Calculated properties

compound & space group & system & functional & surface energy γ [J/m²] \\
\hline
(100)-oriented ScVGe2 surface & Pmn21 & film thickness 5.6 Å & PET-OMat-S (machine-learned potential) & 1.10 \\